{"formula": "cubic BaZn", "sg": "Pm-3m", "xc": "DFT-r2SCAN", "αV/3 at 300 K [×10⁻⁶ K⁻¹]": 22.0, "mean linear CTE at 300 K (full QHA) [×10⁻⁶ K⁻¹]": 24.0, "electronic thermal expansion coefficient αel [×10⁻⁶ K⁻¹]": 0.2, "Gruneisen constant at 300 K": 1.18, "(∂P/∂T)_V at 300 K [MPa/K]": 1.4, "volumetric expansion from zero-point vibrations relative to the static lattice [% of volume]": 0.35}
{"formula": "YTe2", "sg": "P4/nmm", "xc": "r2SCAN+SOC", "remark": "The undoped crystal's own electrons and holes change the coefficient by 10 μV/K or more up to 10²⁰ per cm³ at 300 K, up to 10²¹ at 600 K and up to 10²¹ at 900 K, and the second set's often at heavier doping and lower temperature too. Those values hang on the overlap, and on giving electrons and holes the same relaxation time. r2SCAN can close a real gap", "undoped electrical conductivity over relaxation time at 300 K [×10¹⁸ per Ω m s]": 460, "undoped electrical conductivity over relaxation time at 600 K [×10¹⁸ per Ω m s]": 460, "undoped electrical conductivity over relaxation time at 900 K [×10¹⁸ per Ω m s]": 460}